DFT results

With PBEsol on HSE06 geometries, we obtain for the B–Ni complex (B_Si–Ni_i) in diamond cubic Si (charge 0, spin 1/2, about Cs symmetry, nucleus: Si with 4 Si at 2.35 to 2.38 Å, 4.4 Å from the atom with the most spin, mean of 2 alike) (remark: another electronic state than HSE06's; the isotropic part lacks core polarization) a Si-29 contact hyperfine constant of 0.82 MHz and a ²⁹Si dipolar hyperfine coupling T (A∥ = a_iso + 2T) of 0.29 MHz.